Calculated properties

Crystal  Symmetry  Case  Theory  Remark  e²qQ/h of ⁴⁵Sc [MHz]
diamond cubic Si  Fd-3m  Sc interstitial, charge 0, spin 3/2, about Td symmetry, nucleus: Sc with 10 Si at 2.50 to 2.79 Å, part of the defect and with the most spin  PBEsol on HSE06 geometries  not checked against measurements; the ground state is unsure; sensitive to the k-mesh  0.00